Calculated properties

crystal	symmetry	method	average interband contribution to Im(ε) in the 800–2500 nm range
La4Ir2S	C2/m	DFT-r2SCAN	23
UCo4B4	P42/nmc	DFT-r2SCAN	35
Ti2TaPt5	Ibam	DFT-r2SCAN	37
Sc6RuGa5	Cmmm	DFT-r2SCAN	34
ReAl6	Cmcm	DFT-r2SCAN	25
ScIn	P4/mmm	DFT-r2SCAN	23
La3Sn5	Cmcm	DFT-r2SCAN	34
HfCoRh2	P4/mmm	DFT-r2SCAN	24
Ti2MoB2	P4/mbm	DFT-r2SCAN	30
Pd8Sb2P	C2/m	DFT-r2SCAN	34
Y8P3NSe3	R-3m	DFT-r2SCAN	12
Y2ZrIn3	P4/mmm	DFT-r2SCAN	24